α-quartz SiO2 (P3221), Be on Si's site
functional: DD-RSH-CAM
remark: this charge state isn't settled
distance between Be and its nearest neighbor O in the +4 charge state: 1.66 Å
Be dopant offset from the lattice site at q = +4: 2.54 Å
distance between Be and its nearest neighbor O in the +3 charge state: 1.45 Å
Be dopant offset from the lattice site at q = +3: 2.36 Å
distance between Be and its nearest neighbor O in the +2 charge state: 1.43 Å
Be dopant offset from the lattice site at q = +2: 1.81 Å

otherwise H-covered Si0.75Ge0.25(001)-2×1, reaction SiHCl3(g) → SiHCl2* + Cl* (dissociative adsorption) at the two atoms of one dimer (bare Si and bare Si), 2.41 nm² cell
functional: HSE06-D3(BJ)//r2SCAN+rVV10 with a ωB97M-V cluster correction
remark: not checked against measurements; one random arrangement of the alloy
binding energy before reaction (negative if bound): -0.49 eV
reaction energy with the separated reactants as the zero of energy, to the product: -2.58 eV

amorphous In-Ga-Zn-O (In:Ga:Zn = 1:3:6), Ga atom (neighbours O at 1.79, 1.86, 1.88 and 1.88 Å; nearest metal Zn at 2.83 Å; 2.54 Å from the defect) at interstitial H (charge 0; as H on metal; nearest metals Ga at 1.8 Å, Ga at 2.5 Å, Zn at 2.7 Å, Zn at 3.1 Å and Zn at 3.3 Å)
functional: HSE06 on r2SCAN geometries
remark: a learned potential made the glass; this form is never the stable one in HSE06
s-like net spin within the atom's PAW radius: -0.002 electrons
p-orbital spin population in the atom's PAW sphere: -0.003 electrons
spin-up minus spin-down d occupation in the atom's PAW sphere: 0.001 electrons

Si2H6 adsorbed on the clean anatase TiO2(101) surface, coverage 0.86 per nm², intact
functional: r2SCAN+rVV10
remark: at best metastable, as a reacted form is lower in r2SCAN+rVV10
min. d(H–Ti), adsorbate H to surface Ti: 2.34 Å
largest change in silicon-hydrogen bond length on adsorption: 0.012 Å
largest adsorption-induced change in Si-Si bond length: 0.004 Å

0°-aligned HfS2-on-GaS heterobilayer in the AbbA CaB registry, sites lettered from the bottom, anions in capitals, strained to a common lattice
functional: LDA
remark: not checked against measurements
calculated bandgap energy: 0.74 eV

hydrogenated amorphous silicon carbonitride (a-SiCN:H, 39 at.% H, Si36N22C28H54 cell), reaction Si-CH3 + H2O → Si-OH + CH4 of one molecule with one Si-CH3 bond, at one 1.87 Å bond picked as typical, with the attacked Si bonded to 1 H and 3 C, and the leaving C to 3 H and 1 Si at angles of 105°, 113° and 114° to the bond, in the product
functional: r2SCAN+rVV10
remark: the glass is a bond-switching model
Bader charge on the attacked Si atom: 2.88 e
QTAIM charge of the molecule's O atom: -1.48 e

H2 adsorbed on Ru(0001) precovered with 1.9 dmbd per nm², 1.59 nm² cell, dmbd: 2,3-dimethylbutadiene
functional: rev-vdW-DF2
remark: an adsorbed state may be short-lived
Bader net charge Q_ads: -0.10 e
work function shift upon adsorption: 0.00 eV
highest harmonic wavenumber of the adsorbate: 2010 1/cm

rhombohedral LiNbO3 (R3c, #161), tungsten-on-niobium substitution (WNb), with the pure elements as reservoirs
functional: rev-vdW-DF2 with HSE06 band edges
remark: not checked against measurements
E_form (EF at midgap): 1.08 eV
preferred defect charge q with the electron chemical potential at mid-gap: 1 e

β-Si3N4(0001) (6.0 NH2/nm², 6.0 NH/nm²), C atom (bonded to O and 2 C, and to N of the surface) of intact adsorbed hexafluoroacetylacetone (enol), coverage 0.67 per nm²
functional: PBEsol ΔSCF on r2SCAN+rVV10 geometries
remark: its lab check passed, but had no case like this; at best metastable, as a reacted form is lower
EB(C 1s) (adsorbate-free surface E_vac = 0, calibrated to one experimental line): 291.94 eV

cubic rocksalt (B1) ZnO with 50% magnesium substitution on the cation sublattice, stress-free, one quasi-random Zn24Mg24O48 cell
functional: LDA
remark: the same calculation in r2SCAN+rVV10 missed its lab check
relative energy (wurtzite phase = 0): -32.6 meV per formula unit

substrate-free HfO2 film 12 cation layers thick, cut parallel to the (100) plane of the monoclinic P21/c crystal, bare
functional: one-shot HSE06 on r2SCAN+rVV10 orbitals and geometries
remark: not checked against measurements; the k-mesh can miss a band edge
ionisation potential averaged over the two faces: 8.29 eV
electron affinity referenced to the mean vacuum level of the two surfaces: 2.90 eV
calculated bandgap energy (counting any surface states): 5.39 eV

gaseous Hguan⁺, doublet, cation of: N,N'-diisopropyl-N'',N''-dimethylguanidine
functional: ωB97X-D3(BJ)
lowest Hirshfeld spin population on one N atom that bears no H: 0.02
highest Hirshfeld spin population on one N atom that bears no H: 0.73
Hirshfeld spin population ρs of the C center without bonds to H: 0.05
sum of Hirshfeld atomic spin populations over the NH group: 0.02

reaction Al(CH3CH(CH2)CH3)2(hfac)* → Al(CH3CH(CH2)CH3)2* + hfac* on Al-terminated θ-CuAl2(001), hfac: hexafluoroacetylacetonate
functional: r2SCAN+rVV10//rev-vdW-DF2
remark: this method puts whole depositions too far uphill; the surface itself rearranges
energy change of the surface reaction, each species adsorbed on its own: 0.35 eV

Ba5Al5Pb (P-6m2), r2SCAN structure
functional: HSE06 + Boltzmann transport with a constant mean free path
remark: the same calculation in r2SCAN missed its lab check
apparent carrier density 1/(e·abs(⟨RH⟩)) at 295 K: 0.947 ×10²² cm⁻³
Hall mobility at 295 K divided by the mean free path in nm: 1.35 cm²/(V s)

rhombohedral ZnInGaO4 (R3m, #160), interstitial arsenic atom (As_i), in the growth that favours it most, with chemical potentials relative to the elements of 0 eV for As
functional: r2SCAN with HSE06 band edges
remark: a lower state may be missing; not checked against measurements
formation energy in the +2 charge state with the Fermi level at the valence band maximum: -0.20 eV
formation energy in the +1 charge state with the Fermi level at the valence band maximum: 1.95 eV

amorphous In-Ga-Zn-O (In:Ga:Zn = 2:2:1), O atom (bonded to 2 In and 1 Ga at 1.83 to 2.17 Å), defect-free, quenched sample 6
functional: r2SCAN with semicore states
remark: such values missed their lab check; a learned potential made the glass
oxygen-17 quadrupolar coupling C_Q: 5.08 MHz